According to PBEsol on HSE06 bands + SOC, conduction electrons in HfO4Zr [#4] (remark: Along at least one direction, the mobility isn't converged) has an effective DOS N_eff (T = 300 K) of 25 ×10¹⁹ per cm³, a model-predicted Seebeck coefficient α at a doping level of 1e18 cm⁻³ and T = 300 K of -630 μV K⁻¹, a calculated maximum power factor S²σ at T = 300 K of 5.3 μW/(cm K²), an optical dielectric constant of 4.60, a low-frequency dielectric constant ε(0) of 24.9 and a maximum phonon energy of 98 meV.
At the DFT (r2SCAN) level, LaRhIn [P-62m] shows a vibrational free energy F_vib at T = 50 K of 16 meV per atom, a vibrational free energy F_vib at T = 100 K of 9 meV per atom, a vibrational free energy F_vib at T = 200 K of -22 meV per atom, a vibrational free energy F_vib at T = 298 K of -64 meV per atom, a vibrational free energy F_vib at T = 600 K of -239 meV per atom and a vibrational free energy F_vib at T = 1000 K of -530 meV per atom.
At the r2SCAN+rVV10 level, BaSr3Te4 [Pm-3m] (at 300 K) shows a phonon frequency at 50% of cumulative κ_lat (grain size 100 nm) of 59 cm^-1 and a phonon frequency at 90% of cumulative κ_lat (grain size 100 nm) of 88 cm^-1.
At the hybrid DFT (HSE06) level, ClDyMoO4 [#12] shows an optical dielectric constant of 3.35, an index of refraction of 1.83, a linear birefringence of 0.104, a normal-incidence reflectance below the band gap of 0.086 and an αe of 12.6 Å³ per formula unit.
At the r2SCAN+rVV10 level, Cl5PrRb2 [#62] (temp. 300 K) shows a phonon frequency at which cumulative κ_lat reaches 50% of the total of 29 cm^-1 and a phonon frequency at which cumulative κ_lat reaches 90% of the total of 80 cm^-1.
At the r2SCAN + SOC level, conduction electrons in 4H-Ge (remark: The undoped crystal's own electrons and holes change the coefficient by 10 μV/K or more up to 10¹⁹ per cm³ at 600 K and up to 10¹⁹ at 900 K, and the second set's often at heavier doping and lower temperature too. Those values hang on the gap, and on giving electrons and holes the same relaxation time. r2SCAN usually makes a gap too narrow. HSE06 gives these bands a gap of 0.53 eV) shows a S at carrier concentration 1e+18 cm⁻³ and T = 900 K of -193 μV K⁻¹, a S at carrier concentration 1e+19 cm⁻³ and T = 900 K of -262 μV K⁻¹, a S at carrier concentration 1e+20 cm⁻³ and T = 900 K of -229 μV K⁻¹ and a S at carrier concentration 1e+21 cm⁻³ and T = 900 K of -105 μV K⁻¹.
According to DFT (r2SCAN), BaLa2ZnS5 [I4/mcm] has a ν of the strongest IR band of 131 cm^-1, an intensity of the strongest IR band of 1637 km/mol, a total infrared intensity of 4443 km/mol and a highest LO frequency of the IR-active modes of 388 cm^-1.
At the DFT (r2SCAN) level, ZnSc2S4 [Fd-3m] (at 300 K) shows a phonon frequency at which cumulative κ_lat reaches 50% of the total of 42 cm^-1 and a phonon frequency at which cumulative κ_lat reaches 90% of the total of 131 cm^-1.